Computed values

C8H4IMnO3 [P212121] / r2SCAN+rVV10 / electric field gradient V_zz at Mn 7.59 ×10²¹ V/m² / η_Q(Mn) 0.02 / magnitude of C_Q(Mn) 60.6 MHz / position of the highest-frequency peak in the manganese NQR spectrum 18.2 MHz / electric field gradient V_zz at I 120 ×10²¹ V/m² / η_Q(I) 0.04